Simulation summary

At the RPBE//r2SCAN+rVV10 level, the etch step (*N)3Si(NH2) + HF(g) + HF(g) → (*N)2SiF(NH2) + *NH + HF(g) (HF breaking the Si-N back bond, with a second HF as the proton's relay) on amorphous Si3N4 with 4.3 NH2 and 4.3 NH per nm² (at a site where one Si atom starts bonded to N at 1.73, N at 1.73, N at 1.79, N at 1.79 Å, 1.16 nm² cell) (remark: not checked against measurements; a proton is already shared or passed in the adsorbed state; one patch of a glass that a learned potential made; one site of one small amorphous model; the surface is metastable, as it has a lower form) shows a co-adsorption energy of both molecules before reaction (negative if bound) of -1.14 eV.
According to HSE06-D3(BJ)//r2SCAN+rVV10, the etch step (*O)2SiF(OH) + HF(g) + H2O(g) → (*O)2SiF2 + H2O(g) + H2O(g) (HF replacing OH, with H2O as the proton's relay) on α-quartz SiO2(0001) surface with 9.7 geminal OH groups per nm² (1.44 nm² cell) (remark: not checked against measurements) has a co-adsorption energy of the two reactant molecules (negative if bound) of -1.04 eV, a ΔE_rxn with reactants and products at infinite separation of 0.12 eV, a relative energy of the adsorbed product state (separated reactants = 0) of -0.94 eV and a desorption energy E_des of both gas-phase products of 1.06 eV.